Computed values

RPBE//r2SCAN+rVV10 predicts that the removal of one surface atom as MgF2(g) on fluorinated MgO(111), with 13.1 bridging F per nm², after replacing 1.1 O per nm² by 2 F each (0.92 nm² cell) (remark: not checked against measurements; a rebuilt layer, which a real surface needn't reach; an upper bound) has a lowest removal energy found among the sites, with any ligands supplied by the surface of 3.28 eV.

rev-vdW-DF2//r2SCAN+rVV10 predicts that the removal of one surface atom as AlF3(g) on AlN(10-10), with one OH on each top Al and one H on each top N, after replacing 6.5 OH per nm² by F (0.93 nm² cell) (remark: not checked against measurements; an upper bound; the starting surface has a lower form) has a lowest removal energy found among the sites, with any ligands supplied by the surface of 7.23 eV.

r2SCAN+rVV10 predicts that the removal of one surface atom as Ru(g) on initially bare Ru(0001), after adsorbing 7.9 H per nm² (0.76 nm² cell) (remark: not checked against measurements; an upper bound) has a lowest removal energy found among the sites, with any ligands supplied by the surface of 8.35 eV.

rev-vdW-DF2//r2SCAN+rVV10 predicts that the removal of one surface atom as H2O(g) on (111)-oriented bixbyite In2O3 fluorinated to 3.4 bridging F per nm² and then covered with 4.5 adsorbed HF per nm² (in-plane supercell area: 1.78 nm2) (remark: not checked against measurements; a rebuilt layer, which a real surface needn't reach; an upper bound) has a lowest removal energy found among the sites, with any ligands supplied by the surface of 1.04 eV.

rev-vdW-DF2//r2SCAN+rVV10 gives the removal of one surface atom as SiH2(g) on H-terminated Si(110) (one H per top Si atom) with 6.4 H per nm² additionally adsorbed (in-plane supercell area: 1.25 nm2) (remark: not checked against measurements; a rebuilt layer, which a real surface needn't reach; an upper bound) a lowest removal energy found among the sites, with any ligands supplied by the surface of 2.57 eV.

RPBE//r2SCAN+rVV10 gives the removal of one surface atom as Cu(g) on Cu(100) slab, initially bare, with N surface coverage of 11.8 atoms per square nanometre (in-plane supercell area: 1.01 nm2) (remark: not checked against measurements; an upper bound; the slab may be too thin) a lowest removal energy found among the sites, with any ligands supplied by the surface of 2.96 eV.

HSE06//r2SCAN+rVV10 predicts that the removal of one surface atom as InCl(g) on initially clean InP(110) after adsorption of 4.1 Cl atoms per nm² (in-plane supercell area: 1.47 nm2) (remark: not checked against measurements; a rebuilt layer, which a real surface needn't reach; an upper bound) has a lowest removal energy found among the sites, with any ligands supplied by the surface of 2.21 eV.

rev-vdW-DF2//r2SCAN+rVV10 gives the removal of one surface atom as H2O(g) on initially clean monoclinic ZrO2(-111) with 3.0 HCl per nm² adsorbed (in-plane supercell area: 1.33 nm2) (remark: not checked against measurements; an upper bound) a lowest removal energy found among the sites, with any ligands supplied by the surface of 1.80 eV.

RPBE//r2SCAN+rVV10 gives the removal of one surface atom as GaF3(g) on rearranged form of bare β-Ga2O3(010), after adsorbing 10.2 HF per nm² (1.37 nm² cell) (remark: not checked against measurements; a rebuilt layer, which a real surface needn't reach; an upper bound) a lowest removal energy found among the sites, with any ligands supplied by the surface of 2.69 eV.

RPBE//r2SCAN+rVV10 gives the removal of one surface atom as Ru(g) on initially clean RuAl(110) after adsorption of 23.9 F atoms per nm² (in-plane supercell area: 1.00 nm2) (remark: not checked against measurements; a rebuilt layer, which a real surface needn't reach; an upper bound; r2SCAN+rVV10's magnetism here may be an artefact) a lowest removal energy found among the sites, with any ligands supplied by the surface of 5.57 eV.

r2SCAN+rVV10 gives the removal of one surface atom as SiF4(g) on β-Si3N4(10-10) slab, initially clean, following replacement of nitrogen by fluorine (1.5 N nm⁻², 3 F for each) (in-plane supercell area: 1.32 nm2) (remark: not checked against measurements; a rebuilt layer, which a real surface needn't reach; an upper bound) a lowest removal energy found among the sites, with any ligands supplied by the surface of 10.50 eV.

rev-vdW-DF2//r2SCAN+rVV10 predicts that the removal of one surface atom as WO2(g) on W(110) slab, initially bare, with O surface coverage of 28.3 atoms per square nanometre (in-plane supercell area: 0.85 nm2) (remark: not checked against measurements; a rebuilt layer, which a real surface needn't reach; an upper bound) has a lowest removal energy found among the sites, with any ligands supplied by the surface of 7.40 eV.

RPBE//r2SCAN+rVV10 predicts that the removal of one surface atom as HfCl4(g) on initially clean monoclinic HfO2(-111) with 5.3 HCl per nm² adsorbed (in-plane supercell area: 1.31 nm2) (remark: not checked against measurements; a rebuilt layer, which a real surface needn't reach; an upper bound) has a lowest removal energy found among the sites, with any ligands supplied by the surface of 2.08 eV.

r2SCAN+rVV10 gives the removal of one surface atom as TiCl4(g) on initially clean TiN(100) after adsorption of 16.8 Cl atoms per nm² (in-plane supercell area: 0.71 nm2) (remark: not checked against measurements; a rebuilt layer, which a real surface needn't reach; an upper bound; the slab may be too thin) a lowest removal energy found among the sites, with any ligands supplied by the surface of 0.53 eV.

RPBE//r2SCAN+rVV10 gives the removal of one surface atom as TiF4(g) on hydroxylated anatase TiO2(001), with 4.7 terminal OH per nm², after adsorbing 4.7 HF per nm² (1.28 nm² cell) (remark: not checked against measurements; a rebuilt layer, which a real surface needn't reach; an upper bound) a lowest removal energy found among the sites, with any ligands supplied by the surface of 1.16 eV.

RPBE//r2SCAN+rVV10 predicts that the removal of one surface atom as SiF4(g) on α-cristobalite SiO2(101) with 4.9 single silanols per nm², after replacing 3.7 OH per nm² by F (in-plane supercell area: 1.63 nm2) (remark: not checked against measurements; an upper bound) has a lowest removal energy found among the sites, with any ligands supplied by the surface of 10.20 eV.

r2SCAN+rVV10 gives the removal of one surface atom as SiF4(g) on Si0.5Ge0.5(100)-(2×1) with one Cl per dimer atom, after substituting F for 4.9 Cl per nm² (in-plane supercell area: 1.23 nm2) (remark: not checked against measurements; a rebuilt layer, which a real surface needn't reach; an upper bound; one random arrangement of the alloy) a lowest removal energy found among the sites, with any ligands supplied by the surface of 1.68 eV.

rev-vdW-DF2//r2SCAN+rVV10 predicts that the removal of one surface atom as AlF3(g) on rearranged F-containing amorphous Al2O3 after adsorption of 7.2 HF/nm² (in-plane supercell area: 1.11 nm2) (remark: not checked against measurements; a rebuilt layer, which a real surface needn't reach; an upper bound; one patch of a glass that a learned potential made) has a lowest removal energy found among the sites, with any ligands supplied by the surface of 3.32 eV.

RPBE//r2SCAN+rVV10 gives the removal of one surface atom as H2O(g) on rearranged OH-bearing amorphous InGaZnO4 surface at an adsorbed HF coverage of 5.2 nm⁻² (in-plane supercell area: 1.16 nm2) (remark: not checked against measurements; a rebuilt layer, which a real surface needn't reach; an upper bound; one patch of a glass that a learned potential made) a lowest removal energy found among the sites, with any ligands supplied by the surface of 0.46 eV.

r2SCAN+rVV10 predicts that the removal of one surface atom as AlCl3(g) on initially bare NiAl(110), after adsorbing 4.3 Cl per nm² (0.92 nm² cell) (remark: not checked against measurements; an upper bound) has a lowest removal energy found among the sites, with any ligands supplied by the surface of 2.56 eV.

r2SCAN+rVV10 gives the removal of one surface atom as H2O(g) on hydroxylated wurtzite ZnO(0001) with 5.6 nm⁻² bridging OH, dosed to an adsorbed HCl coverage of 0.9 nm⁻² (in-plane supercell area: 1.08 nm2) (remark: not checked against measurements; a rebuilt layer, which a real surface needn't reach; an upper bound; the polar slab has an unscreened field) a lowest removal energy found among the sites, with any ligands supplied by the surface of 1.30 eV.

RPBE//r2SCAN+rVV10 gives the removal of one surface atom as AlI(g) on Al(110) slab, initially bare, with I surface coverage of 4.4 atoms per square nanometre (in-plane supercell area: 0.90 nm2) (remark: not checked against measurements; an upper bound) a lowest removal energy found among the sites, with any ligands supplied by the surface of 1.81 eV.

RPBE//r2SCAN+rVV10 gives the removal of one surface atom as PtCl2(g) on Pt(110) slab, initially bare, with Cl surface coverage of 13.8 atoms per square nanometre (in-plane supercell area: 0.87 nm2) (remark: not checked against measurements; a rebuilt layer, which a real surface needn't reach; an upper bound) a lowest removal energy found among the sites, with any ligands supplied by the surface of 0.96 eV.